Simulation summary

r²SCAN gives BiScO4 [Cmmm] a band gap pressure coefficient of 35.3 meV/GPa, a calculated derivative of the band gap with respect to ln V of -5.72 eV, a calculated derivative of the smallest direct gap with respect to ln V of -5.72 eV and a bulk modulus under hydrostatic loading of 162 GPa.
r²SCAN gives Sr<sub>3</sub>Sc<sub>4</sub>O<sub>9</sub> [R3, No. 146] a band gap pressure coefficient of 22.9 meV/GPa, a calculated derivative of the band gap with respect to ln V of -3.04 eV, a calculated derivative of the smallest direct gap with respect to ln V of -2.45 eV and a bulk modulus under hydrostatic loading of 133 GPa.
r2SCAN+rVV10 predicts that InAlI4 [P21/m] has a band gap pressure coefficient of -245 meV/GPa, a calculated derivative of the band gap with respect to ln V of 2.67 eV, a calculated derivative of the smallest direct gap with respect to ln V of 2.67 eV and a bulk modulus under hydrostatic loading of 10.9 GPa.
r2SCAN+rVV10 predicts that Ba<sub>2</sub>MnGaS<sub>5</sub> [Cmc2<sub>1</sub>, No. 36] has a band gap pressure coefficient of -25.1 meV/GPa, a calculated derivative of the band gap with respect to ln V of 1.14 eV, a calculated derivative of the smallest direct gap with respect to ln V of 1.14 eV, a fractional change in magnetic moment per fractional change in volume of 0.13 and a bulk modulus under hydrostatic loading of 45.2 GPa.
r²SCAN predicts that Ca<sub>3</sub>AlP<sub>3</sub> [P2<sub>1</sub>/c, No. 14] has a band gap pressure coefficient of -49.4 meV/GPa, a calculated derivative of the band gap with respect to ln V of 2.68 eV, a calculated derivative of the smallest direct gap with respect to ln V of 2.68 eV and a bulk modulus under hydrostatic loading of 54.2 GPa.
r²SCAN predicts that SrPt<sub>4</sub>As<sub>6</sub> [C2/c, No. 15] has a band gap pressure coefficient of 5.6 meV/GPa, a calculated derivative of the band gap with respect to ln V of -0.72 eV, a calculated derivative of the smallest direct gap with respect to ln V of -1.47 eV and a bulk modulus under hydrostatic loading of 127 GPa.
r²SCAN gives ordered Ga<sub>0.75</sub>Al<sub>0.25</sub>N [Cm, No. 8] a band gap pressure coefficient of 36.3 meV/GPa, a calculated derivative of the band gap with respect to ln V of -7.30 eV, a calculated derivative of the smallest direct gap with respect to ln V of -7.30 eV and a bulk modulus under hydrostatic loading of 201 GPa.
r²SCAN predicts that K2CdSn [Cmcm] has a band gap pressure coefficient of -52.2 meV/GPa, a calculated derivative of the band gap with respect to ln V of 0.79 eV, a calculated derivative of the smallest direct gap with respect to ln V of 0.34 eV and a bulk modulus under hydrostatic loading of 15.2 GPa.
r2SCAN+rVV10 predicts that linarite (PbCu(SO<sub>4</sub>)(OH)<sub>2</sub>) has a band gap pressure coefficient of 1.0 meV/GPa, a calculated derivative of the band gap with respect to ln V of -0.05 eV, a calculated derivative of the smallest direct gap with respect to ln V of -0.18 eV, a fractional change in magnetic moment per fractional change in volume of 0.02 and a bulk modulus under hydrostatic loading of 51.4 GPa.
r2SCAN+rVV10 predicts that Ag<sub>3</sub>(PF<sub>6</sub>)F<sub>2</sub> [C222, No. 21] has a band gap pressure coefficient of -171 meV/GPa, a calculated derivative of the band gap with respect to ln V of 2.67 eV, a calculated derivative of the smallest direct gap with respect to ln V of 2.67 eV and a bulk modulus under hydrostatic loading of 15.7 GPa.
r2SCAN+rVV10 predicts that Ag2InGaSe4 [I-4] has a band gap pressure coefficient of 34.2 meV/GPa, a calculated derivative of the band gap with respect to ln V of -1.96 eV, a calculated derivative of the smallest direct gap with respect to ln V of -1.96 eV and a bulk modulus under hydrostatic loading of 57.3 GPa.
r²SCAN gives Ca<sub>2</sub>MnWN<sub>4</sub> [Pmn2<sub>1</sub>, No. 31] a band gap pressure coefficient of -9.7 meV/GPa, a calculated derivative of the band gap with respect to ln V of 0.97 eV, a calculated derivative of the smallest direct gap with respect to ln V of 0.52 eV, a fractional change in magnetic moment per fractional change in volume of 0.20 and a bulk modulus under hydrostatic loading of 99.4 GPa.